Calculations on the gas-phase dissociative ionization e⁻ + SbMe2(SMe) → SbMe(SMe) + CH3⁺ + 2 e⁻ with B2GP-PLYP-D3(BJ)//ωB97X-D3(BJ) (remark: not checked against measurements) yield a thermochemical threshold energy at 0 K of 12.11 eV. Calculations on the gas-phase dissociative ionization e⁻ + Ir(MeCp)(C4H6) → Ir(C4H6)⁺ + MeCp + 2 e⁻ (ligand: butadiene) with B2GP-PLYP-D3(BJ)//ωB97X-D3(BJ) (remark: not checked against measurements) yield a thermochemical threshold energy at 0 K of 11.92 eV. Calculations on dissociative ionization of gas-phase CH2FCH2 by electron impact to give C2H3F⁺ + H + 2e⁻ (parent molecule: 2-fluoroethyl radical) with PBE0-D3(BJ)//ωB97X-D3(BJ) (remark: not checked against measurements) yield a thermochemical threshold energy at 0 K of 11.51 eV. With CCSD(T)//ωB97X-D3(BJ), we obtain for the gas-phase dissociative electron attachment e⁻ + TaH2 → TaH + H⁻ (remark: not checked against measurements; a ground state's spin is unsure) a thermochemical threshold energy at 0 K of 1.97 eV.